The (110) facet of Br$_{5}$In$_{2}$K$_{3}$ (I4/mmm, tetragonal) (9.8 Å thick) was studied in DFT-HSE06, where its average nearest-neighbor distance equals 3.282 angstrom, its film thickness measured between the outermost atomic centers equals 6.605 angstrom and its minimum interatomic distance equals 3.253 angstrom.
The (10$\bar{1}$0) facet of Au$_{3}$Rh$_{2}$Zn$_{4}$ (P$\bar{3}$m1, trigonal) (7.4 Å thick) was studied in DFT-r2SCAN, where its average nearest-neighbor distance equals 2.551 angstrom, its film thickness measured between the outermost atomic centers equals 6.213 angstrom and its minimum interatomic distance equals 2.512 angstrom.
The (100) facet of Fe$_{5}$Pd$_{2}$Pt$_{5}$ (C2/m, monoclinic) (18.1 Å thick) was studied in DFT-PBEsol, where its average nearest-neighbor distance equals 2.578 angstrom, its film thickness measured between the outermost atomic centers equals 16.66 angstrom and its minimum interatomic distance equals 2.462 angstrom.
Within DFT-r2SCAN, the (110) facet of FeMnTi$_{2}$ (Fm$\bar{3}$m, cubic) (8.3 Å thick) (remark: doubtful) is found to have an average nearest-neighbor distance of 2.542 angstrom, a film thickness measured between the outermost atomic centers of 6.723 angstrom and a minimum interatomic distance of 2.499 angstrom.
A nanosheet of HfSSe$_{3}$Ta (Pm, monoclinic) (2L) was studied in r2SCAN+D3(BJ), where its average nearest-neighbor distance equals 2.547 angstrom, its vertical height h between the lowest and highest atoms equals 9.420 angstrom and its mean interlayer spacing ⟨d⟩ equals 6.187 angstrom.
The (101) facet of ordered PbS$_{0.5}$Se$_{0.5}$ (I4$_{1}$/amd, tetragonal) (10.7 Å thick) was studied in DFT-HSE06, where its average nearest-neighbor distance equals 2.784 angstrom, its film thickness measured between the outermost atomic centers equals 9.474 angstrom and its minimum interatomic distance equals 2.712 angstrom.
The (001) surface of LiYS2 (I41/amd) (11.0 Å film) was studied in DFT-HSE06, where its average nearest-neighbor distance equals 2.628 angstrom, its film thickness measured between the outermost atomic centers equals 8.773 angstrom and its minimum interatomic distance equals 2.534 angstrom.
Within DFT-r2SCAN, the (110) surface of Y5NiAu4 (P4/mmm) (7.5 Å film) is found to have an average nearest-neighbor distance of 2.949 angstrom, a film thickness measured between the outermost atomic centers of 5.124 angstrom and a minimum interatomic distance of 2.666 angstrom.
The (001) facet of NTi$_{3}$Zn$_{2}$ (P4$_{1}$32, cubic) (6.8 Å thick) was studied in DFT-r2SCAN, where its average nearest-neighbor distance equals 2.147 angstrom, its film thickness measured between the outermost atomic centers equals 6.111 angstrom and its minimum interatomic distance equals 1.832 angstrom.
Within DFT-PBEsol, the (100) surface of NdRu2P2 (I4/mmm) (4.0 Å film) (remark: not the ground state) is found to have an average nearest-neighbor distance of 2.387 angstrom, a film thickness measured between the outermost atomic centers of 2.011 angstrom and a minimum interatomic distance of 2.256 angstrom.
A film with its surfaces parallel to the (11$\bar{2}$0) planes of Hg$_{2}$Yb (thickness ≈ 10 Å, Mg substituted for the outermost Hg) was studied in DFT-PBEsol, where its average nearest-neighbor distance equals 2.943 angstrom, its vertical height h between the lowest and highest atoms equals 7.685 angstrom and its nearest-neighbour distance from a substitution site to the rest of the slab equals 2.841 angstrom.
Within DFT-PBEsol, a film with its surfaces parallel to the (100) planes of GeTe (thickness ≈ 12 Å, Sn substituted for the outermost Ge) is found to have an average nearest-neighbor distance of 2.894 angstrom, a vertical height h between the lowest and highest atoms of 9.076 angstrom and a nearest-neighbour distance from a substitution site to the rest of the slab of 2.921 angstrom.
The (100) facet of BeCdSe$_{2}$ (Pmn2$_{1}$, orthorhombic) (11.7 Å thick) was studied in DFT-HSE06, where its average nearest-neighbor distance equals 2.307 angstrom, its film thickness measured between the outermost atomic centers equals 10.55 angstrom and its minimum interatomic distance equals 2.157 angstrom.
Within DFT-r2SCAN, the (010) facet of Ba$_{2}$PtSi (Amm2, orthorhombic) (10.1 Å thick) is found to have an average nearest-neighbor distance of 2.730 angstrom, a film thickness measured between the outermost atomic centers of 7.974 angstrom and a minimum interatomic distance of 2.349 angstrom.
The (11$\bar{2}$0) facet of Ag$_{2}$LaZn (R$\bar{3}$m, rhombohedral) (4.6 Å thick) was studied in DFT-r2SCAN, where its average nearest-neighbor distance equals 2.814 angstrom, its film thickness measured between the outermost atomic centers equals 2.668 angstrom and its minimum interatomic distance equals 2.725 angstrom.
Within r2SCAN+D3(BJ), a nanosheet of AgO$_{3}$Se (P2$_{1}$/m, monoclinic) (1L nanosheet) is found to have an average nearest-neighbor distance of 1.795 angstrom, a vertical height h between the lowest and highest atoms of 4.844 angstrom, an a-axis lattice constant of 3.509 angstrom and a lattice constant b of 5.398 angstrom.
The (001) facet of Fe$_{4}$ScSi$_{2}$ (P4$_{2}$/mnm, tetragonal) (3.7 Å thick) was studied in DFT-PBEsol, where its average nearest-neighbor distance equals 2.382 angstrom, its film thickness measured between the outermost atomic centers equals 2.400 angstrom and its minimum interatomic distance equals 2.277 angstrom.
Within DFT-PBEsol, the (100) facet of Al$_{7}$Ca$_{3}$Mg$_{2}$ (C2/m, monoclinic) (9.2 Å thick) is found to have an average nearest-neighbor distance of 2.882 angstrom, a film thickness measured between the outermost atomic centers of 8.059 angstrom and a minimum interatomic distance of 2.740 angstrom.
The (110) facet of full-Heusler GaNi$_{2}$Zr (6.4 Å thick) was studied in DFT-r2SCAN, where its average nearest-neighbor distance equals 2.524 angstrom, its film thickness measured between the outermost atomic centers equals 4.438 angstrom and its minimum interatomic distance equals 2.473 angstrom.
Within r2SCAN+D3(BJ), a nanosheet of Br$_{3}$Sc (R$\bar{3}$, rhombohedral) (3L) is found to have an average nearest-neighbor distance of 2.647 angstrom, a vertical height h between the lowest and highest atoms of 15.59 angstrom and a mean interlayer spacing ⟨d⟩ of 6.268 angstrom.
Within DFT-r2SCAN, the (11-20) surface of Zr2C (R-3m) (8.3 Å film) is found to have an average nearest-neighbor distance of 2.215 angstrom, a film thickness measured between the outermost atomic centers of 6.628 angstrom and a minimum interatomic distance of 2.147 angstrom.
Within DFT-r2SCAN, the (100) surface of CuIn (I4/m) (9.4 Å film) is found to have an average nearest-neighbor distance of 2.588 angstrom, a film thickness measured between the outermost atomic centers of 8.129 angstrom and a minimum interatomic distance of 2.443 angstrom.
Within DFT-PBEsol, a film with its surfaces parallel to the (001) planes of BiIrO$_{4}$ (film thickness ~7 Å, plane indexed on the ordered lattice, As replacing the outermost Bi atoms) is found to have an average nearest-neighbor distance of 1.883 angstrom, a vertical height h between the lowest and highest atoms of 6.380 angstrom and a nearest-neighbour distance from a substitution site to the rest of the slab of 1.793 angstrom.
The (001) surface of AlSiP3 (Pnma) (12.1 Å film) was studied in DFT-HSE06, where its average nearest-neighbor distance equals 2.239 angstrom, its film thickness measured between the outermost atomic centers equals 10.78 angstrom and its minimum interatomic distance equals 2.105 angstrom.